HCHO adsorbed on the Ru(0001) surface by detailed balance with unit sticking on optB88-vdW//rev-vdW-DF2 (remark: the same calculation in rev-vdW-DF2 missed its lab check on binding energies) => log10 of the desorption rate constant in s⁻¹ (200 °C) 3.5, log10 of the desorption rate constant in s⁻¹ (300 °C) 5.8, log10 of the desorption rate constant in s⁻¹ (400 °C) 7.4
CH3C(CH2)CH3 on the N/Ti-terminated (100) surface of TiN by detailed balance with unit sticking on r2SCAN+rVV10//rev-vdW-DF2 (remark: the same calculation in rev-vdW-DF2 missed its lab check on binding energies) => log10 of the desorption rate constant in s⁻¹ (200 °C) 8.6, log10 of the desorption rate constant in s⁻¹ (300 °C) 9.9, log10 of the desorption rate constant in s⁻¹ (400 °C) 10.7
AlHF2 adsorbed on the Mo(110) surface by detailed balance with unit sticking on optB88-vdW//rev-vdW-DF2 (remark: the same calculation in rev-vdW-DF2 missed its lab check on binding energies; a bond is so stretched that an adsorbate may be little more than its pieces) => log10 of the desorption rate constant in s⁻¹ (200 °C) -8.4, log10 of the desorption rate constant in s⁻¹ (300 °C) -4.1, log10 of the desorption rate constant in s⁻¹ (400 °C) -1.1
Ni(iPr-dad)2 adsorbed on Ni(111), iPr-dad: 1,4-diisopropyl-1,4-diazabutadiene by detailed balance with unit sticking on r2SCAN+rVV10//rev-vdW-DF2 (remark: the same calculation in rev-vdW-DF2 missed its lab check on binding energies) => log10 of the desorption rate constant in s⁻¹ (200 °C) -10.3, log10 of the desorption rate constant in s⁻¹ (300 °C) -4.9, log10 of the desorption rate constant in s⁻¹ (400 °C) -1.2
Al(N(CH3)2)2Br adsorbed on Al-terminated γ-TiAl(110) by detailed balance with unit sticking on rev-vdW-DF2 (remark: this method missed its lab check on binding energies) => log10 of the desorption rate constant in s⁻¹ (200 °C) -9.8, log10 of the desorption rate constant in s⁻¹ (300 °C) -4.7, log10 of the desorption rate constant in s⁻¹ (400 °C) -1.1
(CH3)3CNH2 adsorbed on the W(110) surface by detailed balance with unit sticking on rev-vdW-DF2 (remark: this method missed its lab check on binding energies) => log10 of the desorption rate constant in s⁻¹ (200 °C) 2.7, log10 of the desorption rate constant in s⁻¹ (300 °C) 5.2, log10 of the desorption rate constant in s⁻¹ (400 °C) 6.9
SiBr2 adsorbed on Si-terminated ZrSi2(021) (axes c < a < b) by detailed balance with unit sticking on optB88-vdW//rev-vdW-DF2 (remark: the same calculation in rev-vdW-DF2 missed its lab check on binding energies; some starts fell apart, so it may be short-lived) => log10 of the desorption rate constant in s⁻¹ (200 °C) -6.9, log10 of the desorption rate constant in s⁻¹ (300 °C) -2.8, log10 of the desorption rate constant in s⁻¹ (400 °C) 0.1
Al(CH3)ClF adsorbed on Al-terminated Al3Ta(110) by detailed balance with unit sticking on RPBE//rev-vdW-DF2 (remark: the same calculation in rev-vdW-DF2 missed its lab check on binding energies) => log10 of the desorption rate constant in s⁻¹ (200 °C) 4.5, log10 of the desorption rate constant in s⁻¹ (300 °C) 6.7, log10 of the desorption rate constant in s⁻¹ (400 °C) 8.2
AlCp adsorbed on Al/Ni-terminated NiAl(110) by detailed balance with unit sticking on RPBE//rev-vdW-DF2 (remark: the same calculation in rev-vdW-DF2 missed its lab check on binding energies) => log10 of the desorption rate constant in s⁻¹ (200 °C) -1.1, log10 of the desorption rate constant in s⁻¹ (300 °C) 1.9, log10 of the desorption rate constant in s⁻¹ (400 °C) 3.9
atomic F adsorbed on Mo/N-terminated β-Mo2N(001) by detailed balance with unit sticking on r2SCAN+rVV10//rev-vdW-DF2 (remark: the same calculation in rev-vdW-DF2 missed its lab check on binding energies) => log10 of the desorption rate constant in s⁻¹ (200 °C) -41.4, log10 of the desorption rate constant in s⁻¹ (300 °C) -31.6, log10 of the desorption rate constant in s⁻¹ (400 °C) -24.8
CH3CHCH2 on the Co/Si-terminated (110) surface of CoSi2 by detailed balance with unit sticking on RPBE//rev-vdW-DF2 (remark: the same calculation in rev-vdW-DF2 missed its lab check on binding energies) => log10 of the desorption rate constant in s⁻¹ (200 °C) 12.1, log10 of the desorption rate constant in s⁻¹ (300 °C) 13.1, log10 of the desorption rate constant in s⁻¹ (400 °C) 13.7
O2 adsorbed on the (010) surface of ScSi with mixed Sc/Si termination (lattice parameters c < a < b) by detailed balance with unit sticking on RPBE//rev-vdW-DF2 (remark: the same calculation in rev-vdW-DF2 missed its lab check on binding energies; the program warned about an electronic state) => log10 of the desorption rate constant in s⁻¹ (200 °C) -19.8, log10 of the desorption rate constant in s⁻¹ (300 °C) -13.5, log10 of the desorption rate constant in s⁻¹ (400 °C) -9.1
CH3NH2 adsorbed on Si-terminated PtSi(011) (axes b < a < c) by detailed balance with unit sticking on RPBE//rev-vdW-DF2 (remark: the same calculation in rev-vdW-DF2 missed its lab check on binding energies) => log10 of the desorption rate constant in s⁻¹ (200 °C) 8.2, log10 of the desorption rate constant in s⁻¹ (300 °C) 9.7, log10 of the desorption rate constant in s⁻¹ (400 °C) 10.6
C2H6 adsorbed on θ-CuAl2(001) with Al termination by detailed balance with unit sticking on rev-vdW-DF2 (remark: this method missed its lab check on binding energies) => log10 of the desorption rate constant in s⁻¹ (200 °C) 11.8, log10 of the desorption rate constant in s⁻¹ (300 °C) 12.0, log10 of the desorption rate constant in s⁻¹ (400 °C) 12.1
SiI4 adsorbate on Mo3Si(110), Si-terminated by detailed balance with unit sticking on rev-vdW-DF2 (remark: this method missed its lab check on binding energies; some starts fell apart, so it may be short-lived) => log10 of the desorption rate constant in s⁻¹ (200 °C) -9.3, log10 of the desorption rate constant in s⁻¹ (300 °C) -4.8, log10 of the desorption rate constant in s⁻¹ (400 °C) -1.6
SiH3OH adsorbate on Mo5Si3(110), Si-terminated by detailed balance with unit sticking on RPBE//rev-vdW-DF2 (remark: the same calculation in rev-vdW-DF2 missed its lab check on binding energies) => log10 of the desorption rate constant in s⁻¹ (200 °C) 10.1, log10 of the desorption rate constant in s⁻¹ (300 °C) 11.3, log10 of the desorption rate constant in s⁻¹ (400 °C) 12.1
NH3 on Si-terminated C54-TiSi2(111) by detailed balance with unit sticking on rev-vdW-DF2 (remark: this method missed its lab check on binding energies) => log10 of the desorption rate constant in s⁻¹ (200 °C) 9.6, log10 of the desorption rate constant in s⁻¹ (300 °C) 10.6, log10 of the desorption rate constant in s⁻¹ (400 °C) 11.3
CH3CH(CH3)NC(CH3)NC(CH3)CH3 adsorbate on Ni-terminated δ-Ni2Si(100) (lattice axes b < a < c) by detailed balance with unit sticking on r2SCAN+rVV10//rev-vdW-DF2 (remark: the same calculation in rev-vdW-DF2 missed its lab check on binding energies) => log10 of the desorption rate constant in s⁻¹ (200 °C) -9.2, log10 of the desorption rate constant in s⁻¹ (300 °C) -4.1, log10 of the desorption rate constant in s⁻¹ (400 °C) -0.6
CH2NH(ads) on Si-terminated MoSi2(112), tetragonal phase by detailed balance with unit sticking on rev-vdW-DF2 (remark: this method missed its lab check on binding energies) => log10 of the desorption rate constant in s⁻¹ (200 °C) -0.4, log10 of the desorption rate constant in s⁻¹ (300 °C) 2.7, log10 of the desorption rate constant in s⁻¹ (400 °C) 4.8
Al(CH3)2I adsorbate on Al3Ti(110), Al-terminated by detailed balance with unit sticking on rev-vdW-DF2 (remark: this method missed its lab check on binding energies; an adsorbate has partly split; some starts fell apart, so it may be short-lived) => log10 of the desorption rate constant in s⁻¹ (200 °C) 4.3, log10 of the desorption rate constant in s⁻¹ (300 °C) 6.6, log10 of the desorption rate constant in s⁻¹ (400 °C) 8.2
N2 on the Co/Si-terminated (100) surface of CoSi by detailed balance with unit sticking on RPBE//rev-vdW-DF2 (remark: the same calculation in rev-vdW-DF2 missed its lab check on binding energies) => log10 of the desorption rate constant in s⁻¹ (200 °C) 9.7, log10 of the desorption rate constant in s⁻¹ (300 °C) 10.7, log10 of the desorption rate constant in s⁻¹ (400 °C) 11.3
CH2CF2 adsorbed on Ir(111) by detailed balance with unit sticking on optB88-vdW//rev-vdW-DF2 (remark: the same calculation in rev-vdW-DF2 missed its lab check on binding energies) => log10 of the desorption rate constant in s⁻¹ (200 °C) 2.5, log10 of the desorption rate constant in s⁻¹ (300 °C) 5.0, log10 of the desorption rate constant in s⁻¹ (400 °C) 6.8
TaBr3 adsorbate on TaSi2(10-12), Si-terminated by detailed balance with unit sticking on r2SCAN+rVV10//rev-vdW-DF2 (remark: the same calculation in rev-vdW-DF2 missed its lab check on binding energies; the surface itself rearranges) => log10 of the desorption rate constant in s⁻¹ (200 °C) -30.5, log10 of the desorption rate constant in s⁻¹ (300 °C) -21.9, log10 of the desorption rate constant in s⁻¹ (400 °C) -15.9
ring fragment cyclo[CH2CH2CH2CHCH] adsorbed on the Si-terminated NbSi2(10-12) facet by detailed balance with unit sticking on optB88-vdW//rev-vdW-DF2 (remark: the same calculation in rev-vdW-DF2 missed its lab check on binding energies) => log10 of the desorption rate constant in s⁻¹ (200 °C) 6.9, log10 of the desorption rate constant in s⁻¹ (300 °C) 8.8, log10 of the desorption rate constant in s⁻¹ (400 °C) 10.1